At the r²SCAN+rVV10 level, triclinic C6H16Cl6N4O4Re (space group P-1, #2) shows an elastic constant (C45) of 3.4 GPa, an elastic constant (C46) of 1.5 GPa and an elastic constant (C56) of -0.3 GPa.

At the r2SCAN meta-GGA level, Y8RuZn2 (space group C2/m) shows a field gradient Vzz (Ru) of -5.57 ×10²¹ V/m², a field gradient's asymmetry (Ru) of 0.86, a quadrupole coupling size (Ru) of 62.0 MHz, a highest NQR line (Ru) of 16.8 MHz, a field gradient Vzz (Zn) of -4.03 ×10²¹ V/m² and a field gradient's asymmetry (Zn) of 0.52.

At the r2SCAN meta-GGA level, tetragonal Nd2Fe2O3Se2 (space group I4/mmm, #139) shows an elastic constant (C11) of 196 GPa, an elastic constant (C12) of 81.8 GPa, an elastic constant (C13) of 56.8 GPa, an elastic constant (C33) of 94.2 GPa, an elastic constant (C44) of 40.6 GPa and an elastic constant (C66) of 65.9 GPa.

At the r2SCAN meta-GGA level, monoclinic Y6AsN2S2 (space group C2/m, #12) shows a mean Bader charge (Y) of 1.55 e, a mean Bader charge (As) of -1.94 e, a mean Bader charge (N) of -2.07 e and a mean Bader charge (S) of -1.62 e.

At the r2SCAN meta-GGA level, orthorhombic BiPO4 (space group Pmn21, #31) shows a distance to the next valence band of 0.00 eV.

According to r²SCAN+rVV10, C20H18Cl4N8Pd2 (space group P-1) has a distance to the next valence band of 0.04 eV.

At the r2SCAN meta-GGA level, tetragonal Ca2IrZn3Ge4 (space group P-4m2, #115) shows a states at the Fermi level per eV per atom of its element (Ca 3d) of 0.27, a states at the Fermi level per eV per atom of its element (Ir 5d) of 0.97, a states at the Fermi level per eV per atom of its element (Zn 3d) of 0.015, a states at the Fermi level per eV per atom of its element (Ge 4s) of 0.055 and a states at the Fermi level per eV per atom of its element (Ge 4p) of 0.36.

At the r²SCAN+rVV10 level, MgCd2ZnTe4 (space group I-4) shows an elastic constant (C16) of -0.1 GPa.

According to r²SCAN+U, monoclinic Ba3Cr2O8 (space group Cc, #9) has an elastic constant (C11) of 117 GPa, an elastic constant (C12) of 52.0 GPa, an elastic constant (C13) of 55.5 GPa, an elastic constant (C22) of 115 GPa, an elastic constant (C23) of 56.1 GPa and an elastic constant (C33) of 157 GPa.

At the r2SCAN meta-GGA level, tetragonal Sr5Mg4Al (space group P4/mmm, #123) shows a resistivity times mean free path along worst axis of 22.4 ×10⁻¹⁶ Ω m².

According to r²SCAN+U, rhombohedral MoF3 (space group R-3c, #167) has a magnetic moment of 0.00 μB/atom.

At the r²SCAN+rVV10 shifted to the HSE06 gap level, monoclinic Cu2TiF8 (space group C2/m, #12) shows an onset of direct absorption at 1 per μm of 4.98 eV, a computed onset above band gap of 0.06 eV, an onset of direct absorption at 10 per μm of 5.80 eV, a direct absorption at 589 nm of 0.00 per μm and an efficiency of an ideal solar cell 0.5 μm thick by direct absorption of 0.0 %.

According to r²SCAN+rVV10, triclinic C10H20Cl3NbO2 (space group P-1, #2) has an electrons per atom (filled shells, Nb 4d) of 3.2, a band centre from the valence band top (filled shells, Nb 4d) of -2.52 eV, an electrons per atom (filled shells, H 1s) of 0.7, a band centre from the valence band top (filled shells, H 1s) of -5.21 eV, an electrons per atom (filled shells, C 2p) of 3.0 and a band centre from the valence band top (filled shells, C 2p) of -5.02 eV.

According to r²SCAN+SOC, monoclinic Na3La2YSe6 (space group C2/m, #12) has a valence spin splitting of 0.00 meV, a valence spin splitting coefficient α of 0.00 eV Å, a conduction spin splitting of 0.00 meV and a conduction spin splitting coefficient α of 0.00 eV Å.

According to r²SCAN+rVV10, monoclinic ordered RbHg0.5Cd0.5Br3 (space group C2/m, #12) has a mean Bader charge (Rb) of 0.87 e, a mean Bader charge (Hg) of 0.77 e, a mean Bader charge (Cd) of 1.08 e and a mean Bader charge (Br) of -0.60 e.

At the r2SCAN meta-GGA level, La5Pt6In11 (space group Cmmm) shows an electrons per atom (filled shells, La 5d) of 2.1, a band centre from the Fermi level (filled shells, La 5d) of -2.77 eV, an electrons per atom (filled shells, La 4f) of 0.2, a band centre from the Fermi level (filled shells, La 4f) of -1.97 eV, an electrons per atom (filled shells, Pt 5d) of 9.0 and a band centre from the Fermi level (filled shells, Pt 5d) of -3.56 eV.

At the r²SCAN+rVV10 level, Ba6As2NSe (space group P21/c) shows a field gradient Vzz (As) of -3.40 ×10²¹ V/m², a field gradient's asymmetry (As) of 0.84, a quadrupole coupling size (As) of 25.5 MHz, a highest NQR line (As) of 14.2 MHz, a field gradient Vzz (N) of 0.89 ×10²¹ V/m² and a field gradient's asymmetry (N) of 0.55.

At the r2SCAN meta-GGA level, BaAl4O7 (space group Pnma) shows a hole mass (along a) of 0.62 m_e.

According to r2SCAN meta-GGA, Sc13Zr3 (space group Amm2) has a magnetic moment of 0.00 μB/atom.

According to r2SCAN meta-GGA, monoclinic BiCuRuO5 (space group C2/c, #15) has a volume of 13.1 Å³/atom.

At the r²SCAN+rVV10 level, monoclinic K3Cr2P3S12 (space group P21/c, #14) shows a largest spin moment within a sphere of 2.72 μB and a best other order less best altermagnet of 0.0 meV per magnetic atom.

According to r²SCAN+rVV10 shifted to the HSE06 gap, monoclinic CsNaLiSb (space group P21/m, #11) has a refractive index at 589 nm (along b) of 3.01, a refractive index at 589 nm (nearly perpendicular to the ab plane) of 3.15 and a refractive index at 589 nm (at 6° from a) of 3.38.

At the r²SCAN+U shifted to the HSE06 gap level, rhombohedral NiOsF6 (space group R-3, #148) shows a refractive index at 589 nm (across c) of 1.72 and a refractive index at 589 nm (along c) of 1.75.

According to r2SCAN meta-GGA, CaSc3Pd8 (space group R3m) has a mean Bader basin volume (Ca) of 13.0 Å³, a mean Bader basin volume (Sc) of 12.3 Å³ and a mean Bader basin volume (Pd) of 20.1 Å³.

According to r2SCAN meta-GGA, Ag4Ga2Al3 (space group P3m1) has a formation energy of 0.04 eV/atom.

According to r2SCAN meta-GGA, tetragonal La2Ni3PtGe4 (space group P-4m2, #115) has a net spin moment (with spin-orbit coupling) of 0.79 μB per formula unit.

According to r2SCAN meta-GGA, rhombohedral LaZr2Co9 (space group R-3m, #166) has a nearest neighbours (Co–Co) of 2.39 Å, a nearest neighbours (Zr–Co) of 2.83 Å and a nearest neighbours (La–Co) of 2.89 Å.

At the r²SCAN+U level, MgTi11O20 (space group Cm) shows a formation energy of -3.24 eV/atom.

At the r²SCAN+rVV10 level, triclinic CdSb2H4F16 (space group P-1, #2) shows a distance to the next valence band of 0.00 eV.

According to r2SCAN meta-GGA, trigonal TlAgBaF6 (space group P312, #149) has an electron mass (in the ab plane) of 0.73 m_e and an electron mass (along c) of 0.85 m_e.

According to r²SCAN+rVV10, GdDyCCl2 (space group P3m1) has an electron mass (in the ab plane) of 0.31 m_e and an electron mass (along c) of 1.9 m_e.

At the r2SCAN meta-GGA level, orthorhombic Ta2VRh (space group Ama2, #40) shows an electrons per atom (filled shells, Ta 5d) of 4.0, a band centre from the Fermi level (filled shells, Ta 5d) of -2.47 eV, an electrons per atom (filled shells, V 3d) of 3.9, a band centre from the Fermi level (filled shells, V 3d) of -1.72 eV, an electrons per atom (filled shells, Rh 4d) of 8.1 and a band centre from the Fermi level (filled shells, Rh 4d) of -3.52 eV.